We ran r2SCAN on oxygen at the Σ5 (001) twist grain boundary in face-centered cubic iridium (solute on the most highly compressed Ir site, 0.74 nm² of boundary per solute atom) (remark: this method missed its lab check; the solute relaxes over 1 Å off that site) and found that its ΔE_seg (bulk Ir substitutional reference, negative = exothermic segregation) is -0.13 eV. We ran r2SCAN on interfacial Cl in the Ir(111)/Ta-TaN(0001) coincidence interface (Ta-terminated TaN, WC structure type) (preferred interstitial site, one solute in every 1.02 nm², 16:13 surface cells coincident, 13.9° twist, TaN lattice strained by 2.7% and 2.7%) (remark: not checked against measurements; an idealized interface, with no sites tried inside the TaN) and found that its ΔE_seg (bulk Ir substitutional reference, negative = exothermic segregation) is -1.06 eV. We ran RPBE on Ni at the coincidence interface of Ir(111) with Ti-terminated TiN(111) (one solute atom per 1.02 nm², matched at 16:13 surface cells, rotated by 13.9°, TiN strained by 0.8% and 0.8%) (remark: not checked against measurements; an idealized interface, with no sites tried inside the TiN) and found that its impurity segregation energy from substitutional solution in bulk iridium, energetically most favourable site (negative if bound) is -0.23 eV. When the Ir(111)/Si-terminated 3C-SiC(111) coincidence interface containing Th (interfacial solute density of one atom per 0.77 nm², 4:3 surface cells in coincidence at 30°, SiC side strained by 1.9% and 1.9%) is calculated with PBEsol (remark: not checked against measurements; an idealized interface, with no sites tried inside the SiC), the impurity segregation energy from substitutional solution in bulk iridium, energetically most favourable site (negative if bound) is -1.80 eV.